First-principles data

| compound | symmetry | method | result |
|---|---|---|---|
| Ba-Pd-Ag compound Ba<sub>5</sub>PdAg<sub>2</sub> | C2/c | r2SCAN | stiffness coefficient c<sub>46</sub> -0.7 GPa |
| Y<sub>3</sub>Ga<sub>4</sub>Si<sub>2</sub> (yttrium gallium silicide) | C2/m | r2SCAN | stiffness coefficient c<sub>44</sub> 68.7 GPa; stiffness coefficient c<sub>55</sub> 61.6 GPa; stiffness coefficient c<sub>66</sub> 66.9 GPa; stiffness coefficient c<sub>15</sub> -22.5 GPa; stiffness coefficient c<sub>25</sub> -11.3 GPa; stiffness coefficient c<sub>35</sub> -18.8 GPa |
| Y<sub>5</sub>ZrAs<sub>6</sub> (yttrium zirconium arsenide) | C2/m | r2SCAN | stiffness coefficient c<sub>44</sub> 76.5 GPa; stiffness coefficient c<sub>55</sub> 75.6 GPa; stiffness coefficient c<sub>66</sub> 61.7 GPa; stiffness coefficient c<sub>15</sub> -19.7 GPa; stiffness coefficient c<sub>25</sub> 20.6 GPa; stiffness coefficient c<sub>35</sub> 0.3 GPa |
| SnHgAg<sub>2</sub>Te<sub>2</sub>S<sub>2</sub> | C2 | r2SCAN+rVV10 | stiffness coefficient c<sub>44</sub> 19.2 GPa; stiffness coefficient c<sub>55</sub> 11.8 GPa; stiffness coefficient c<sub>66</sub> 19.9 GPa; stiffness coefficient c<sub>15</sub> -4.2 GPa; stiffness coefficient c<sub>25</sub> 1.1 GPa; stiffness coefficient c<sub>35</sub> 5.6 GPa |
| Sr-Rh-Pd-Al compound SrRhPdAl<sub>5</sub> | Imm2 | r2SCAN | stiffness coefficient c<sub>11</sub> 123 GPa; stiffness coefficient c<sub>12</sub> 56.7 GPa; stiffness coefficient c<sub>13</sub> 48.8 GPa; stiffness coefficient c<sub>22</sub> 155 GPa; stiffness coefficient c<sub>23</sub> 60.3 GPa; stiffness coefficient c<sub>33</sub> 118 GPa |
| ZnCoO3 | P-1 | r2SCAN+U | stiffness coefficient c<sub>45</sub> 0.7 GPa; stiffness coefficient c<sub>46</sub> -10.2 GPa; stiffness coefficient c<sub>56</sub> -13.5 GPa |
| Bi<sub>2</sub>Ba<sub>6</sub>AsN | P2<sub>1</sub>/c | r2SCAN+rVV10 | stiffness coefficient c<sub>44</sub> 17.3 GPa; stiffness coefficient c<sub>55</sub> 15.3 GPa; stiffness coefficient c<sub>66</sub> 16.2 GPa; stiffness coefficient c<sub>15</sub> 1.3 GPa; stiffness coefficient c<sub>25</sub> 1.7 GPa; stiffness coefficient c<sub>35</sub> -3.7 GPa |
| Zr2Ni2Ga | P4/mbm | r2SCAN | stiffness coefficient c<sub>11</sub> 213 GPa; stiffness coefficient c<sub>12</sub> 112 GPa; stiffness coefficient c<sub>13</sub> 116 GPa; stiffness coefficient c<sub>33</sub> 212 GPa; stiffness coefficient c<sub>44</sub> 64.7 GPa; stiffness coefficient c<sub>66</sub> 69.1 GPa |